{"formula": "monoclinic hafnia", "case": "pair made of silicon replacing hafnium and sulfur replacing oxygen, charge -1, spin 1/2, on the O site with 4 Hf at a mean 2.20 Å, about C1 symmetry, nucleus: O with 3 Hf at 2.08 to 2.15 Å, 2.72 Å from the atom with the most spin", "xc": "HSE06 hybrid DFT", "remark": "this charge is never the stable one", "principal ¹⁷O hyperfine value (smallest in size) [MHz]": -32.6, "principal ¹⁷O hyperfine value (middle in size) [MHz]": -32.9, "principal ¹⁷O hyperfine value (largest in size) [MHz]": -42.3, "core-polarization part of the isotropic ¹⁷O hyperfine coupling [MHz]": 1.76}
{"formula": "rutile (titanium dioxide)", "case": "cobalt replacing titanium, charge 0, spin 1/2, about C1 symmetry, nucleus: O with 1 Co at 1.91 Å and 2 Ti at 1.93 to 2.00 Å, 1.91 Å from the atom with the most spin", "xc": "HSE06 hybrid DFT", "remark": "a lower, rearranged state exists", "principal ¹⁷O hyperfine value (smallest in size) [MHz]": 3.78, "principal ¹⁷O hyperfine value (middle in size) [MHz]": 14.7, "principal ¹⁷O hyperfine value (largest in size) [MHz]": -15.4, "core-polarization part of the isotropic ¹⁷O hyperfine coupling [MHz]": 1.01}
{"formula": "theta-aluminum oxide", "case": "pair made of a hydrogen interstitial defect and an aluminum vacancy defect, charge +1, spin 3/2, on the Al site with 4 O at a mean 1.77 Å, about Cs symmetry, nucleus: O with 3 Al at 1.80 to 1.94 Å, 4.76 Å from the atom with the most spin, mean of 2 alike", "xc": "HSE06 hybrid DFT", "principal ¹⁷O hyperfine value (smallest in size) [MHz]": 11.9, "principal ¹⁷O hyperfine value (middle in size) [MHz]": 12.2, "principal ¹⁷O hyperfine value (largest in size) [MHz]": -65.4, "core-polarization part of the isotropic ¹⁷O hyperfine coupling [MHz]": 21.9}
{"formula": "HZO", "sg": "Pc", "case": "pair made of lanthanum replacing zirconium and fluorine replacing oxygen, polar orthorhombic phase, Hf and Zr in alternate (001) planes, charge +1, spin 1/2, on the O site with 2 Hf and 1 Zr at a mean 2.11 Å, about C1 symmetry, nucleus: O with 2 Zr at 2.03 to 2.18 Å and 1 Hf at 2.14 Å, 4.55 Å from the atom with the most spin", "xc": "HSE06 hybrid DFT", "remark": "a lower, rearranged state exists", "principal ¹⁷O hyperfine value (smallest in size) [MHz]": 0.54, "principal ¹⁷O hyperfine value (middle in size) [MHz]": 0.62, "principal ¹⁷O hyperfine value (largest in size) [MHz]": -8.33, "core-polarization part of the isotropic ¹⁷O hyperfine coupling [MHz]": 2.40}
{"formula": "β-Ga2O3", "sg": "C2/m", "case": "N on O's site next to Zn on Ga's site, charge +3, spin 1/2, on the Ga site with 4 O at a mean 1.84 Å and the O site with 3 Ga at a mean 1.91 Å, about Cs symmetry, nucleus: O with 1 N at 1.36 Å and 2 Ga at 1.97 to 2.25 Å, 1.36 Å from the atom with the most spin, mean of 2 alike", "xc": "HSE06 hybrid DFT", "principal ¹⁷O hyperfine value (smallest in size) [MHz]": 7.52, "principal ¹⁷O hyperfine value (middle in size) [MHz]": 10.0, "principal ¹⁷O hyperfine value (largest in size) [MHz]": -58.3, "core-polarization part of the isotropic ¹⁷O hyperfine coupling [MHz]": 15.9}
{"formula": "monoclinic zirconium dioxide", "case": "pair made of silicon replacing zirconium and silicon replacing zirconium, charge -1, spin 1/2, about C1 symmetry, nucleus: O with 4 Zr at 2.14 to 2.29 Å, 3.91 Å from the atom with the most spin", "xc": "HSE06 hybrid DFT", "remark": "this charge is never the stable one", "principal ¹⁷O hyperfine value (smallest in size) [MHz]": 1.19, "principal ¹⁷O hyperfine value (middle in size) [MHz]": 1.69, "principal ¹⁷O hyperfine value (largest in size) [MHz]": -9.62, "core-polarization part of the isotropic ¹⁷O hyperfine coupling [MHz]": 2.26}